Computed values

We ran r2SCAN+rVV10 on the reaction O-H* + AlMe2(OiPr) → O-AlMe(OiPr)* + CH4 (AlMe2(OiPr) = isopropoxodimethylaluminium) on amorphous Al2O3 with 7.2 OH per 100 Å² of surface (in-plane cell area 1.11 nm²) (remark: one patch of a glass that a learned potential made; the slab has a lower form) and found that its Bader charge of the reacting Al atom at the transition state is 2.48 e and its Bader charge of the reacting C atom at the transition state is -0.66 e.